compound & space group & theory & result \\
\hline
Sr₂PbH₈ & C2/m, #12 & B3LYP & computed smallest direct gap 2.944 eV \\
CoAg₂AuIn₂ & P4̄m2, #115 & HSE & formation energy 0.24 eV/atom \\